Simulation summary

At the RPBE level, intergranular diffusion of Ag along the Σ5 (210)[001] symmetrical tilt boundary in fcc Ir (remark: the same calculation in r2SCAN missed its lab check) shows an energy of substitutional Ag relative to the lowest-energy Ag configuration there of 0.00 eV, an energy of the Ag_Ir–v_Ir pair above the most favourable Ag configuration there of 0.99 eV and a relative energy of the Ag interstitial or interstitialcy, referenced to the most stable Ag state there of 1.64 eV.

At the DFT (PBEsol) level, Ag diffusion along the coincidence-site-lattice interface between Cu(111) and Ta-terminated WC-structured TaN(0001) (4:3 surface unit cells, twist angle 30°, in-plane strain in TaN of -0.6% and -0.6%) (remark: the same calculation in r2SCAN missed its lab check; an idealized interface) shows an energy of substitutional Ag relative to the lowest-energy Ag configuration there of 0.00 eV and an energy of the Ag_Cu–v_Cu pair above the most favourable Ag configuration there of 0.51 eV.